First-principles data

Crystal  Space group  Case  Method  Remark  Result
BaPd2SnSb  P4/nmm  (100) surface, 4.7 Å film  DFT-PBEsol  -  E_vac − E_F 3.67 eV
cubic InGa2  Fd-3m  substitutional mercury on the indium site, site fraction 1/8  r2SCAN+rVV10  doubtful  substitution energy 0.07 eV
(110)-oriented monoclinic Pd8Zn2Sb surface  C2/m  t_film = 7.7 Å  vdW-DF-cx  -  computed band-gap energy 0.00 eV
tetragonal Ru3CoAl4  P4/mmm  substitutional iron on the cobalt site, site fraction 1/4  DFT-HSE06  -  density of states within about 0.4 eV of the Fermi energy 0.510 states/eV per atom
(0001)-oriented hexagonal Co3Ni3Cu surface  P63/m  t_film = 10.0 Å  PBEsol+DMFT  -  computed band-gap energy 0.00 eV
tetragonal Cs2CuBrCl6  I4/mmm  -  DFT-r2SCAN  -  unit-cell parameter a 7.588 Å; unit-cell edge length c 10.65 Å; ρ 3.370 g/cc; mean nearest-neighbor separation 2.572 Å; shortest interatomic distance d_min 2.188 Å
monoclinic Ti6C3O2  C2/m  -  SCAN+rVV10  doubtful: it includes the strain energy of another functional's geometry  ΔE_f -1.75 eV/atom
trigonal Mg2Al2Se3Te2  P-3m1  neutral interstitial xenon atom, relative to the pure elements, supercell of 63 atoms  DFT-r2SCAN  doubtful: it includes the strain energy of another functional's geometry  defect formation enthalpy ΔH_f 3.81 eV